Calculated properties

Within HSE, the O 1s level in Al2SrSi2O8 (C2/c) is found to have a binding energy from the valence band top of 527.43 eV.

Nb2MgB6 (P6/mmm) was studied in r²SCAN, where its electron phonon coupling lambda equals 0.31, its three lowest branches share of lambda equals 28 %, its superconducting temperature equals 0.00 K, its superconducting temperature anisotropic equals 0.00 K, its Sommerfeld coefficient with phonon enhancement equals 4.8 mJ/(K² mol of formula units) and its states of both spins at Fermi level equals 0.17 per eV per atom.